[LAK with a full core hole on r²SCAN geometries] amorphous In-Ga-Zn oxide (In:Ga:Zn = 2:1:2), O atom (neighbours Zn at 1.93 Å (which has 4 O), Zn at 1.98 Å (4 O), Zn at 2.00 Å (4 O), In at 2.11 Å (5 O); 2.29 Å from the defect) at an O vacancy (charge +2; the missing O was bonded to 1 Ga and 3 Zn; nearest metals Ga at 1.8 Å, Zn at 2.0 Å, Zn at 2.2 Å, Zn at 2.7 Å and In at 3.6 Å) (remark: such values missed their lab check; a learned potential made the glass): change in oxygen K-edge X-ray absorption onset energy from that of the same atom without the defect = 0.04 eV, O K-edge NEXAFS centroid shift referenced to the same atom without the defect = -0.25 eV
[r²SCAN with a full core hole] a-InGaZnO (In:Ga:Zn = 5:1:3), hydroxyl's O at interstitial H (charge +1) (remark: such values missed their lab check; a learned potential made the glass; some sites aren't minima in HSE06; some sites include a lasting rearrangement of the glass): O K-edge onset shift relative to the same atom without the defect, averaged over 16 sites = 1.84 eV, lowest value over 16 sites of the oxygen K-edge X-ray absorption onset shift, referenced to the same atom without the defect = 1.39 eV, defect-induced shift of the O K-edge XAS onset for the same atom (highest of 16 sites) = 2.26 eV, standard deviation (1σ) of the O K-edge absorption onset shift over 16 sites = 0.28 eV, O K-edge XANES onset energy shift with respect to the same atom in the defect-free host, averaged over the 6 sites where the absorber is bonded to 2 In and 1 Zn = 1.94 eV, shift of the onset of the O K-edge absorption (relative to the same atom without the defect, mean over the 5 sites where it's bonded to 3 In) = 1.73 eV